DFT results

At the r²SCAN+rVV10 level, the reaction Mo(NMe2)4 → C8H23MoN4* + H* (by C-H scission, on the surface's metal atoms; Mo(NMe2)4 = tetrakis(dimethylamido)molybdenum) at a full inhibitor layer of bis(dimethylamino)dimethylsilane (bound by SiMe2(NMe2)2 → SiC4H12N* + C2H6N*; 1.1 per nm²) on TiN(100) (clean surface) (1.78 nm² cell) (remark: its electronic state is in doubt) shows a Bader charge of the reacting Ti atom at the transition state of 1.83 e, a Bader charge of the reacting C atom at the transition state of 0.12 e and a Bader charge of the reacting H atom at the transition state of -0.26 e.